Calculated properties

C$_{24}$H$_{24}$CuN$_{6}$O$_{14}$S$_{2}$ (P-1, triclinic)
functional: r2SCAN+rVV10
volume: 10 Å³/atom

Zr$_{2}$NiP (P2$_{1}$/m, monoclinic)
functional: r2SCAN meta-GGA
modulus of rigidity: 91.0 GPa
Young's modulus E: 230 GPa
ν: 0.26
density: 6.77 g cm⁻³
hydrostatic bulk modulus: 162 GPa
universal anisotropy index A^U: 0.13

La$_{8}$IrPt$_{2}$C (P2/m, monoclinic)
functional: r2SCAN meta-GGA
intensity reflection coefficient at 450 nm: 39 %
intensity reflection coefficient at 550 nm: 50 %
intensity reflection coefficient at 633 nm: 49 %
intensity reflection coefficient at 650 nm: 49 %

SI$_{2}$O$_{6}$ (C2/c, monoclinic)
functional: r2SCAN+rVV10
K/μ: 2.11
longitudinal sound velocity v$_{L}$: 3.76 km/s
shear sound velocity: 2.03 km/s
Debye velocity: 2.26 km/s
Debye temp.: 268 K
κ$_{L}$,min: 0.69 W/m-K

Cm$_{2}$SCl$_{4}$ (C2/c, monoclinic)
functional: r2SCAN meta-GGA
conduction-band effective mass along b: 44 m₀

Pd$_{3}$Bi (P6$_{3}$/mmc, hexagonal)
functional: r2SCAN meta-GGA
nearest-neighbour Pd–Pd distance: 2.84 Å
shortest Pd–Bi distance: 2.90 Å

C$_{13}$H$_{12}$N$_{2}$O$_{2}$ (Cc, monoclinic)
functional: HSE06 hybrid DFT
calculated direct band gap: 3.73 eV
calculated SOC-corrected band gap: 3.73 eV

Ti$_{3}$Zn$_{2}$Al$_{4}$ (C2/m, monoclinic)
functional: r2SCAN meta-GGA
compression modulus: 119 GPa